Computed values

ordered Hf0.75Ti0.25Pd3 [P4/mmm] was studied in DFT (r2SCAN), where its magnetic moment equals 0.00 μB per atom. Within DFT (r2SCAN), Eu3P6O6N8 [P-3] is found to have a nearest neighbours (P–O) of 1.53 Å, a nearest neighbours (P–N) of 1.60 Å and a nearest neighbours (Eu–O) of 2.62 Å. CsAlCr2O8 [C2/m] was studied in DFT (r2SCAN), where its hole mass (along b) equals 1.3 m_e and its hole mass (at 4° from a) equals 6.0 m_e. La2Au2Ga3 [C2/m] was studied in DFT (r2SCAN), where its states at Fermi level with spin-orbit coupling equals 0.56 per eV per atom. Sc3PdAu2 [P4/mmm] was studied in DFT (r2SCAN), where its interband ε2 (3 eV) equals 6.5 and its interband ε2 (5 eV) equals 10. Li6Ni5O10 [P-1] was studied in r²SCAN+U, where its nearest neighbours (Li–O) equals 1.84 Å and its nearest neighbours (Ni–O) equals 1.89 Å. Nb2WSe6 [C2/m] was studied in r²SCAN+rVV10, where its calculated band gap equals 0.00 eV. Within r²SCAN+rVV10, ordered Cs1.5Li0.5US3 [C2/m] is found to have a field gradient Vzz (Li) of 0.04 ×10²¹ V/m². Na2LuMoO4(PO4) [Ibca] was studied in DFT (r2SCAN), where its electron density of states mass equals 5.2 m_e, its effective density of conduction states at 300 K equals 3e+20 per cm³, its distance to the next conduction band equals 0.00 eV, its hole mass equals 12 m_e, its hole density of states mass equals 13 m_e and its effective density of valence states at 300 K equals 1.2e+21 per cm³. FrMoF4 [P4/mbm] was studied in r²SCAN+U, where its distance to the next valence band of its spin equals 0.00 eV. RhSbSe3 [Pnma] was studied in hybrid DFT (HSE06), where its calculated least direct gap equals 1.34 eV, its calculated band gap with spin-orbit coupling equals 0.98 eV and its calculated least direct gap with spin-orbit coupling equals 1.29 eV. Ni2In-type Co2Ge was studied in DFT (r2SCAN), where its volume equals 11.5 Å³ per atom. Within DFT (r2SCAN), Sc8Pd2Pt [C2/m] is found to have a magnetic moment of 0.07 μB per atom. Tl3Pu2VS6 [C2/m] was studied in DFT (r2SCAN), where its magnetic moment equals 1.00 μB per atom. Within DFT (r2SCAN), KCuMnS2 [Cmme] is found to have an electron effective mass of 1.40 electron masses. Hg2TeO4 [C2/c] was studied in r²SCAN+rVV10 shifted to the HSE06 gap, where its refractive index at long wavelengths equals 2.22, its electronic permittivity equals 4.95, its refractive index at 589 nm equals 2.35, its birefringence at long wavelengths equals 0.432, its birefringence at 589 nm equals 0.526 and its onset of direct absorption at 1 per μm equals 2.76 eV.